DFT-r2SCAN gives Ra2LaPtO6 (space group Fm-3m) an electric field gradient Vzz at Ra of 0.00 ×10²¹ V/m², an electric field gradient Vzz at La of 0.00 ×10²¹ V/m², an electric field gradient Vzz at Pt of 0.00 ×10²¹ V/m², an electric field gradient Vzz at O of 9.31 ×10²¹ V/m², an EFG asymmetry parameter η at the O site of 0.00 and an absolute value of eQV_zz/h at the oxygen nucleus of 5.76 MHz.
r2SCAN+rVV10 predicts that LiAg2CuBr4 (space group Pmn2_1) has a formation energy per atom of -0.7 eV atom⁻¹.
DFT-r2SCAN gives Pd3Pt2In4 (space group C2/m) an ε′(633 nm) of -5.4 and an imaginary part of the dielectric constant at a wavelength of 633 nm of 9.4.
DFT-r2SCAN gives Zr4FeAg (space group P4/mcc) a bulk elastic modulus of 100 GPa.
DFT-r2SCAN gives LaNbGe (space group P4/nmm) a closest Nb–Ge contact distance of 2.76 Å and a closest La–Ge contact distance of 3.11 Å.
r2SCAN+rVV10 shifted to the HSE06 gap predicts that ZnGa2Te2Se2 (space group C2) has a long-wavelength index of refraction of 2.80, an ion-clamped dielectric constant of 7.87, an index of refraction at 589 nm of 3.18, a long-wavelength birefringence of 0.072, a birefringence value (Δn) at λ = 589 nm of 0.120 and a direct absorption onset at α = 1 μm⁻¹ of 2.20 eV.
DFT-HSE06 gives C15H14N2OS (space group P-1) a theoretical minimum direct energy gap of 3.67 eV and a bandgap calculated with spin–orbit coupling (SOC) of 3.60 eV.
DFT-r2SCAN gives TiFe4Al3 (space group P4/mmm) a Ti 3d projected DOS at the Fermi level (states/eV per Ti atom) of 0.15, a Fe 3d projected DOS at the Fermi level (states/eV per Fe atom) of 0.63 and an Al 3p projected DOS at the Fermi level (states/eV per Al atom) of 0.12.